| crystal | symmetry | system | method | result | observed |
|---|---|---|---|---|---|
| ordered ZnSi0.5Ge0.5Se3 | R3 | -1.5% uniaxial strain along [0001] | HSE06+D3(BJ) | lowest zone-centre optic mode frequency (negative when imaginary) 38.44 1/cm | - |
| scandium triiodide | R-3 | -1.5% biaxial strain in the (0001) plane | rVV10 | lowest zone-centre optic mode frequency (negative when imaginary) 45.50 1/cm | - |
| Sc2SiO5 | Cmc21 | - | MACE-MPA-0 (machine-learned potential) | lowest zone-centre optic mode frequency (negative when imaginary) 96.80 1/cm | - |
| CsCl-type iron monosilicide | - | +1% biaxial strain in the (110) plane | DFT (LDA) | lowest zone-centre optic mode frequency (negative when imaginary) 299.6 1/cm | - |
| NaMnSe2 | I-4m2 | - | PET-OMat-S (machine-learned potential) | lowest zone-centre optic mode frequency (negative when imaginary) 48.30 1/cm | - |
| SrAuSi | P63/mmc | - | DFT (PBEsol) | lowest zone-centre optic mode frequency (negative when imaginary) 53.47 1/cm; phonon-limited basal-plane resistivity at room temperature 21.31 μΩ cm; c-axis ρ_e-ph at room temperature 196.5 μΩ cm; λ_e-ph 0.509; conduction-electron mean free path at room temperature 4.849 nm | - |
| MoO3-II | P21/m | +1.5% uniaxial strain along [001] | optB88-vdW | lowest zone-centre optic mode frequency (negative when imaginary) 83.73 1/cm | - |
| WPtRu | P4/nmm | - | DFT (PBEsol) | lowest zone-centre optic mode frequency (negative when imaginary) 52.53 1/cm | - |
| RbCl2 | C2/m | on the lattice of CsCl2 | DFT (r2SCAN) | lowest zone-centre optic mode frequency (negative when imaginary) 23.11 1/cm | - |
| Ga2Al2N3P | P3m1 | - | DFT (r2SCAN) | lowest zone-centre optic mode frequency (negative when imaginary) 79.28 1/cm | - |
| BaMnGa2Ge | P4/mmm | +2.4% biaxial strain in the (100) plane, other dimensions held | DFT (r2SCAN) | lowest zone-centre optic mode frequency (negative when imaginary) 95.45 1/cm | - |
| Cs4AuHCl2 | P2/m | +1.5% uniaxial strain along [010], other dimensions held | hybrid DFT (HSE06) | lowest zone-centre optic mode frequency (negative when imaginary) 24.10 1/cm | - |
| CaAl2B2O7 | R32 | at 4 GPa | r²SCAN+D4 | lowest zone-centre optic mode frequency (negative when imaginary) -62.95 1/cm; one-third of the trace of the high-frequency dielectric tensor 2.415; n_avg (long-wavelength limit, mean over directions) 1.554; refractive index difference n_e − n_o -0.070 | - |
| MgHf2Ti | P4/mmm | - | DFT (r2SCAN) | lowest zone-centre optic mode frequency (negative when imaginary) 80.51 1/cm | - |
| ordered AlP0.25As0.75 | R3m | - | DFT (PBEsol) | lowest zone-centre optic mode frequency (negative when imaginary) 58.74 1/cm; one-third of the trace of the high-frequency dielectric tensor 9.222; average lattice thermal conductivity at room temperature 44.28 W/m·K; lattice thermal conductivity perpendicular to the c axis at room temperature 48.52 W/m·K; average lattice thermal conductivity of the isotopically pure crystal at room temperature 44.28 W/m·K; n_avg (long-wavelength limit, mean over directions) 3.037 | - |
| PtAu4 | I4/m | -1.5% biaxial strain in the (100) plane | DFT (PBEsol) | lowest zone-centre optic mode frequency (negative when imaginary) 84.06 1/cm | - |
| NbPt4 | I4/m | - | hybrid DFT (HSE06) | lowest zone-centre optic mode frequency (negative when imaginary) 95.42 1/cm | - |
| hexagonal magnesium boron nitride | - | -1.5% biaxial strain in the (0001) plane | rVV10 | lowest zone-centre optic mode frequency (negative when imaginary) 52.32 1/cm | - |
| TiTaGe2 | Pmmm | - | DFT (PBEsol) | lowest zone-centre optic mode frequency (negative when imaginary) 96.20 1/cm | - |
| TiWAl | Fmm2 | - | MACE-MPA-0 (machine-learned potential) | lowest zone-centre optic mode frequency (negative when imaginary) 46.07 1/cm | - |
| AlB2-type zirconium diboride | P6/mmm | - | optPBE-vdW | lowest zone-centre optic mode frequency (negative when imaginary) 439.6 1/cm | - |
| YInAl2N4 | I-4 | +3% biaxial strain in the (001) plane | DFT (PBEsol) | lowest zone-centre optic mode frequency (negative when imaginary) 169.0 1/cm | - |
| strontium dialuminate | C2/c | - | DFT (PBEsol) | lowest zone-centre optic mode frequency (negative when imaginary) 96.31 1/cm; one-third of the trace of the high-frequency dielectric tensor 2.842; n_avg (long-wavelength limit, mean over directions) 1.686 | refractive index = 1.614 (at 589 nm, least principal value) |
| cinnabar-type HgSe | P3221 | +3% biaxial strain in the (11-20) plane, other dimensions held | r²SCAN+D3(BJ) | lowest zone-centre optic mode frequency (negative when imaginary) 28.83 1/cm | - |
| Al2PSb | R3m | at 1 GPa | DFT (PBEsol) | lowest zone-centre optic mode frequency (negative when imaginary) 39.12 1/cm; average lattice thermal conductivity at room temperature 17.50 W/m·K; lattice thermal conductivity perpendicular to the c axis at room temperature 21.21 W/m·K; average lattice thermal conductivity of the isotopically pure crystal at room temperature 17.64 W/m·K | - |
| ordered HgSe0.4Te0.6 | R3m | +1.5% uniaxial strain along [1-100] | GAM | lowest zone-centre optic mode frequency (negative when imaginary) 15.66 1/cm | - |
| BaPbLu4O8 | Amm2 | +3% biaxial strain in the (001) plane | DFT (PBEsol) | lowest zone-centre optic mode frequency (negative when imaginary) 12.16 1/cm; one-third of the trace of the high-frequency dielectric tensor 4.986; n_avg (long-wavelength limit, mean over directions) 2.233 | - |
| NbW3 | Immm | at 2 GPa | DFT (PBEsol) | lowest zone-centre optic mode frequency (negative when imaginary) 154.6 1/cm | - |
| PtSeTe | P-3m1 | -2.25% uniaxial strain along [1-100] | r²SCAN+D3(BJ) | lowest zone-centre optic mode frequency (negative when imaginary) 34.52 1/cm | - |
| Ni2Al | Cmc21 | at 5 GPa | EAM (force field) | lowest zone-centre optic mode frequency (negative when imaginary) 74.77 1/cm | - |
| Sc2Hf2BiSb | I4mm | - | DFT (r2SCAN) | lowest zone-centre optic mode frequency (negative when imaginary) 74.24 1/cm | - |
| Mg4IrCu | I422 | at 10 GPa | PET-OMAD-S (machine-learned potential) | lowest zone-centre optic mode frequency (negative when imaginary) 134.9 1/cm | - |